Compound; Symmetry; Theory; Bulk modulus [GPa]
BeAl2SiO6; P21/c; r2SCAN; 216